Simulation summary

Al₄PAs₃ (Amm2) by PET-OMAD-S+D3(BJ) (machine-learned potential) -> elastic Debye temperature θD 389.1 K
PuTe (Pm3̄m) by r²SCAN -> elastic Debye temperature θD 185.8 K
Na2InGaSe4 (I-4) by r²SCAN -> elastic Debye temperature θD 163.5 K
Au₃Mg (I4/mmm) by HSE06 -> elastic Debye temperature θD 190.3 K
Cs₂Sr₂AsSb (P4mm) by r²SCAN -> elastic Debye temperature θD 132.6 K
KIrS2 (R-3m) by PBEsol -> elastic Debye temperature θD 323.7 K
Ir₂In₅ (C2/c) by r²SCAN -> elastic Debye temperature θD 217.7 K
Ni₄InSn₂Sb (Pmm2) by r²SCAN -> elastic Debye temperature θD 293.0 K
SiSn (P63mc) by r²SCAN -> elastic Debye temperature θD 337.1 K
Mg3Zn3Se5Te (P3m1) by PBEsol -> elastic Debye temperature θD 239.2 K
TiNi₃ (R3̄m) by MEAM (force field) -> elastic Debye temperature θD 453.4 K
Zr2Ni3 (Cmce) by PBEsol -> elastic Debye temperature θD 339.2 K
AlB2-type WB2 (P6/mmm) by HSE06 -> elastic Debye temperature θD 589.0 K
HfCd (P4/nmm) by vdW-DF2 -> elastic Debye temperature θD 171.8 K
Na2YSbTe4 (P2/m) by r²SCAN -> elastic Debye temperature θD 206.5 K
β-MoGe₂ (I4/mmm) by PBEsol -> elastic Debye temperature θD 531.1 K
RbMnCl3 (Pm-3m) by r²SCAN -> elastic Debye temperature θD 278.0 K
Na₂ZrTeO₆ (R3̄) by PBEsol (remark: doubtful) -> elastic Debye temperature θD 555.2 K
HfTi₂N₃ (P2₁/m) by PBEsol -> elastic Debye temperature θD 698.1 K
KMn₂Br₇ (Cmmm) by PBEsol (remark: not the ground state) -> elastic Debye temperature θD 109.7 K
9R Li (R3̄m) by MACE-MPA-0 (machine-learned potential) -> elastic Debye temperature θD 360.1 K [measured: Li (Im-3m): Debye temperature 352 K]
LuWO4 (Cmmm) by PBEsol -> elastic Debye temperature θD 409.2 K
K₂PdS₂ (Immm) by PBEsol -> elastic Debye temperature θD 270.3 K
SnSi₄ (Imm2) by PET-OMAD-S (machine-learned potential) -> elastic Debye temperature θD 394.9 K
YTiAu6 (Pmm2) by PBEsol -> elastic Debye temperature θD 219.3 K
Ca₂MgRh₂ (Immm) by HSE06 -> elastic Debye temperature θD 296.2 K
Cu2MnTiS4 (Fmm2) by SevenNet-0+D3(BJ) (machine-learned potential) -> elastic Debye temperature θD 202.3 K
MgNiGa (I4mm) by PBEsol -> elastic Debye temperature θD 382.9 K
WRu₆Ti₅ (Cmmm), with the lattice vectors of WRu₆Al₅ by PBEsol -> elastic Debye temperature θD 495.2 K
RaAgSH (P4/nmm) by r²SCAN -> elastic Debye temperature θD 213.3 K
Pd2CuSb (Immm) by PET-OMat-S (machine-learned potential) (remark: doubtful) -> elastic Debye temperature θD 209.8 K
AlGaN₂ (P3m1) by PBEsol -> elastic Debye temperature θD 728.9 K